Computed values

transition-state theory on optB88-vdW//r2SCAN+rVV10 run on pristine TiN(100), reaction [C4H10Si]H* + Ru(EtCp)2 → [C4H10Si]Ru(EtCp)* + EtCpH (Ru(EtCp)2 = bis(ethylcyclopentadienyl)ruthenium) at a full inhibitor layer of butylsilane (bound by SiH3(nBu) → SiC4H11* + ½ H2; 5.6 per nm²), less one molecule per cell,, 1.78 nm² periodic slab, gas held at 10 Pa (remark: not checked against measurements; from a constrained structure, not a true saddle; other bonds change too; with estimated vibrations) finished: activation energy of the reaction from the adsorbed state, from the local Arrhenius slope at 250 °C = 5.61 eV, log10 of the rate constant from the adsorbed state in s⁻¹ at 250 °C = -40.5, log10 of the reaction probability per surface collision at 250 °C = -51.8
r2SCAN+rVV10 run on methylated amorphous SiO2 (a model of SiOCH), with 2.8 Si-CH3 and 1.4 OH per nm², carrying the product of O-H* + Mo(PhEt)2 → O-Mo(PhEt)(PhEt·H)*, reaction Mo(PhEt)(PhEt·H)* + H2 → MoH(PhEt)* + PhEt·H2, 1.45 nm² cell (remark: not checked against measurements; a lower path may exist; one patch of a glass that a learned potential made; the precursor's own reaction is doubtful; the slab may have a lower form) finished: ΔE‡ (from the adsorbed state) = 0.89 eV, transition-state energy relative to the separated reactants = 0.82 eV
transition-state theory on rev-vdW-DF2//r2SCAN+rVV10 run on a-HfO₂ with a surface OH coverage of 6.7 per nm², reaction [C8H11O2Si]* + HfCp(NMe2)3 → NMe2* + [C8H11O2Si]Hf(C5H5)(NMe2)2* (HfCp(NMe2)3 = (cyclopentadienyl)tris(dimethylamido)hafnium) at a full inhibitor layer of trimethoxy(phenyl)silane (bound by SiPh(OMe)3 + H* → SiC8H11O2* + CH4O; 2.5 per nm²), 1.19 nm² periodic slab, gas held at 10 Pa (remark: not checked against measurements; from a constrained structure, not a true saddle; one patch of a glass that a learned potential made; with estimated vibrations) finished: activation energy of the reaction from the adsorbed state, from the local Arrhenius slope at 250 °C = 4.23 eV, log10 of the rate constant from the adsorbed state in s⁻¹ at 250 °C = -32.7, log10 of the reaction probability per surface collision at 250 °C = -45.9
transition-state theory on optB88-vdW//r2SCAN+rVV10 run on clean W(110), reaction HfCp2Cl2 → C10H9Cl2Hf* + H* (by C-H scission; HfCp2Cl2 = dichlorobis(cyclopentadienyl)hafnium) at a full inhibitor layer of aniline (bound by aniline → C6H6N* + ½ H2; 2.7 per nm²), less one molecule per cell,, 1.48 nm² periodic slab, gas held at 10 Pa (remark: not checked against measurements; with estimated vibrations) finished: activation energy of the reaction from the adsorbed state, from the local Arrhenius slope at 250 °C = 0.42 eV, log10 of the rate constant from the adsorbed state in s⁻¹ at 250 °C = 9.0, log10 of the back-reaction rate constant in s⁻¹ at 250 °C = 4.8, log10 of the reaction probability per surface collision at 250 °C = 0.0
rev-vdW-DF2//r2SCAN+rVV10 run on clean Ru(0001), reaction [C5H14NSi]* + Cu(hfac)2 → hfac* + [C5H14NSi]Cu(hfac)* (Cu(hfac)2 = bis(hexafluoroacetylacetonato)copper) at a full inhibitor layer of (dimethylamino)trimethylsilane (bound by SiMe3(NMe2) → SiC5H14N* + ½ H2; 1.9 per nm²), 1.57 nm² supercell (remark: not checked against measurements; from a constrained structure, not a true saddle; the adsorbed precursor is ionized, so this holds only at about one per cell) finished: ΔE‡ (from the adsorbed state) = 1.12 eV
optB88-vdW//r2SCAN+rVV10 run on β-Si3N4(0001) with 6.0 OH and 6.0 NH per nm², carrying the product of O-H* + Ru(cymene)(chd) → O-Ru(cymene)(chd·H)*, reaction Ru(cymene)(chd·H)* + H2 → RuH(cymene)* + chd·H2, 1.50 nm² cell (remark: not checked against measurements; a lower path may exist; the saddle may be that of another motion; the slab has a lower form) finished: ΔE‡ (from the adsorbed state) = 0.66 eV, transition-state energy relative to the separated reactants = 0.53 eV
optB88-vdW//r2SCAN+rVV10 run on clean Cu(100), reaction Ru(EtCp)2 → C14H17Ru* + H* (by C-H scission; Ru(EtCp)2 = bis(ethylcyclopentadienyl)ruthenium) at a full inhibitor layer of aniline (bound by aniline → C6H6N* + ½ H2; 3.9 per nm²), 1.01 nm² supercell (remark: not checked against measurements) finished: transition-state energy relative to the separated reactants = 1.88 eV, ΔE_TS, inhibited minus uninhibited surface, each at its best site = 1.76 eV, energy of the adsorbed products relative to the separated reactants = 1.51 eV